## reaction Ru(cymene)(chd)* → Ru(cyclo[CH2CHCHCHCHCH])(cymene)* + H* on Ru(10-15) precovered with 5.9 O per nm², 1.69 nm² cell, chd: 1,3-cyclohexadiene, cymene: p-cymene
harmonic transition-state theory on r2SCAN+rVV10//rev-vdW-DF2 results
remark: the same calculation in rev-vdW-DF2 missed its lab check on clean surfaces' barriers; the layer rearranges into a higher form than its reference, and a lower one may exist; an adsorbate's ring lies on the surface, and has nearly left its metal; an adsorbed state may be short-lived; it may split as it lands; the barrier may be far too high, as the path may not begin at the reactant's lowest pose; the search may have missed a lower arrangement of the layer; may be too fast, as any rise to the separated fragments isn't counted
log10 kf(200 °C) in s⁻¹: 5.9
log10 kf(300 °C) in s⁻¹: 7.3
log10 kf(400 °C) in s⁻¹: 8.2

## H transfer from adsorbed (CH3)2NNH2 to the surface, leaving adsorbed CH3N(CH2)NH2, on Rh(111) already bearing 1.9 MeCp ligands per square nanometer, 1.57 nm² cell
harmonic transition-state theory on r2SCAN+rVV10//rev-vdW-DF2 results
remark: the same calculation in rev-vdW-DF2 missed its lab check on clean surfaces' barriers; the slab's lower magnetic state isn't used; may be too fast, as any rise to the separated fragments isn't counted
log10 kf(200 °C) in s⁻¹: 6.6
log10 kf(300 °C) in s⁻¹: 7.7
log10 kf(400 °C) in s⁻¹: 8.4